Calculated properties

r²SCAN gives the (100) face of RbAuSeS2 [C2/c, monoclinic] (12.1 Å slab) (remark: doubtful: the cells may differ in a second way, such as a distortion that only some of them made, so their differences needn't come from the stated change) an IP of 5.0 eV.
DFT-LDA predicts that a two-dimensional (2D) nanosheet of TiSnPtSe6 [P312, trigonal] (2-layer-thick film) has an E_vac − E_CBM of 5.6 eV.
MACE-MPA-0 (machine-learned potential) predicts that the (10-10) face of Fe5Si [P-3m1, trigonal] (6.8 Å slab) has a γ_surf of 2.6 J/m^2.
r²SCAN gives the (100) surface of HfNi2B2 [I4/mmm] (10.2 Å film) an electronic density of states near the Fermi level (within about 0.2 eV) of 0.722 states/eV per atom.
TASK predicts that Hg substituting for Al (site 6 of 6) in Al8As7Sb [Pmm2] (1 in 16) has a theoretical largest Eg near the Fermi energy of 1.623 eV and a theoretical energy separation between the highest filled and lowest empty states of 0.000 eV.
PBEsol+DMFT gives Sc4RhCo2Zn [R-3m, rhombohedral] a largest screened d-shell local moment in the paramagnetic phase of 0.306 Bohr magnetons and a largest instantaneous d-shell magnetic moment of 1.467 Bohr magnetons.
HSE predicts that the (10-10) face of MgYPd4Sn2 [R-3m, rhombohedral] (4.0 Å slab) (remark: doubtful: it includes the strain energy of another functional's geometry) has a γ_surf of 1.2 J/m^2.
HSE gives La2AgIn3 [P3m1, trigonal] an electronic density of states near the Fermi level (within about 0.2 eV) of 0.128 states/eV per atom.
r²SCAN gives the (11-20) face of RbLiRhF6 [P312, trigonal] (10.5 Å slab) a γ_surf of 0.8 J/m^2.
HSE06+D3 gives the neutral S self-interstitial (S_i) in BSF [P21/m, monoclinic] (supercell of 24 atoms) a theoretical largest Eg near the Fermi energy of 4.045 eV and a theoretical energy separation between the highest filled and lowest empty states of 4.045 eV.
GGA-PBEsol predicts that Nb4VRu [P4/mmm] has a formation energy from the elements of -0.1 eV/atom.
PET-OMat-S (machine-learned potential) gives a neutral Rh monovacancy (V_Rh) in MgRh4NiIn2 [P4/mmm, tetragonal] (relative to the pure elements, supercell of 32 atoms) a defect formation enthalpy ΔHf of 0.8 eV.
DFT-LDA predicts that P substituting for Ru in layered perovskite Sr2RuO4 [I4/mmm] (1 in 5) (remark: doubtful: the average over energy may be far from the value at the Fermi level itself, and can even change the other way) has an electronic density of states near the Fermi level (within about 0.4 eV) of 0.384 states/eV per atom.
r²SCAN predicts that an Y atom occupying a Hf lattice site (Y_Hf) (6-fold site) in Hf3Ni4Si4 [Immm, orthorhombic] (1 of 9 replaced) has an energy of substitution of 0.0 eV.
GAM gives a Sn atom occupying a Ge lattice site (Sn_Ge) in β-MoGe2 [I4/mmm, tetragonal] (1 of 18 replaced) (remark: doubtful: it includes the strain energy of another functional's geometry) an energy of substitution of 1.0 eV.
DFT-LDA gives the (110) face of IrRh [Pmmn, orthorhombic] (11.0 Å slab) a γ_surf of 3.0 J/m^2.